Computed values

Crystal	Symmetry	Method	Result
Ac4LaN5	I4	r2SCAN	average partial charge on lanthanum by Bader partitioning 1.79 e; average partial charge on actinium by Bader partitioning 1.92 e; average partial charge on nitrogen by Bader partitioning -1.90 e
C11H9AgCl4N2O2	P21	r2SCAN+rVV10	average partial charge on silver by Bader partitioning 0.53 e; average partial charge on carbon by Bader partitioning 0.43 e; average partial charge on oxygen by Bader partitioning -1.25 e; average partial charge on nitrogen by Bader partitioning -1.32 e; average partial charge on hydrogen by Bader partitioning 0.06 e; average partial charge on chlorine by Bader partitioning -0.18 e
Zn2Au2MgSr	P-3m1	r2SCAN	average partial charge on strontium by Bader partitioning 1.44 e; average partial charge on magnesium by Bader partitioning 1.59 e; average partial charge on gold by Bader partitioning -1.50 e; average partial charge on zinc by Bader partitioning -0.02 e
Rh2Nb5Ta	P-4m2	r2SCAN	average partial charge on tantalum by Bader partitioning 0.53 e; average partial charge on niobium by Bader partitioning 0.62 e; average partial charge on rhodium by Bader partitioning -1.82 e
AuSrBa	I4mm	r2SCAN+rVV10	average partial charge on barium by Bader partitioning 0.89 e; average partial charge on strontium by Bader partitioning 0.83 e; average partial charge on gold by Bader partitioning -1.72 e
C15H10CsNO5	P21	r2SCAN+rVV10	average partial charge on cesium by Bader partitioning 0.91 e; average partial charge on carbon by Bader partitioning 0.35 e; average partial charge on oxygen by Bader partitioning -1.25 e; average partial charge on nitrogen by Bader partitioning -1.25 e; average partial charge on hydrogen by Bader partitioning 0.13 e
C16H12N2OS	P-1	r2SCAN+rVV10	average partial charge on carbon by Bader partitioning 0.16 e; average partial charge on hydrogen by Bader partitioning 0.08 e; average partial charge on oxygen by Bader partitioning -1.25 e; average partial charge on nitrogen by Bader partitioning -1.28 e; average partial charge on sulfur by Bader partitioning 0.19 e
Au2Mg4Ge	R-3m	r2SCAN	average partial charge on magnesium by Bader partitioning 1.56 e; average partial charge on gold by Bader partitioning -2.37 e; average partial charge on germanium by Bader partitioning -1.51 e
PbLi2KF8	P-1	r2SCAN	average partial charge on potassium by Bader partitioning 0.92 e; average partial charge on lithium by Bader partitioning 0.92 e; average partial charge on lead by Bader partitioning 2.51 e; average partial charge on fluorine by Bader partitioning -0.66 e
MoBiAgO5	C2/c	r2SCAN	average partial charge on silver by Bader partitioning 0.64 e; average partial charge on bismuth by Bader partitioning 2.08 e; average partial charge on molybdenum by Bader partitioning 2.70 e; average partial charge on oxygen by Bader partitioning -1.08 e
Ag4SF2	P2/m	r2SCAN	average partial charge on silver by Bader partitioning 0.51 e; average partial charge on sulfur by Bader partitioning -0.58 e; average partial charge on fluorine by Bader partitioning -0.74 e
Ni2ZrHf2	P4/mbm	r2SCAN	average partial charge on hafnium by Bader partitioning 1.26 e; average partial charge on zirconium by Bader partitioning 0.78 e; average partial charge on nickel by Bader partitioning -1.65 e